First-principles data

When (2,4-dimethylpentadienyl)(ethylcyclopentadienyl)ruthenium adsorbed on a full inhibitor layer of bis(dimethylamino)dimethylsilane (bound by SiMe2(NMe2)2 + H* → SiC4H12N* + C2H7N; 2.1 per nm²), less one molecule per cell, on amorphous SiO2 surface bearing 4.1 OH groups per nm² (1.45 nm² cell) is calculated with ωB97M-V//r2SCAN+rVV10 (remark: not checked against measurements; one patch of a glass that a learned potential made; the reference layer relaxed to a lower form; the slab has a lower form), the adsorption energy for molecular (undissociated) adsorption, negative if favorable is -1.00 eV.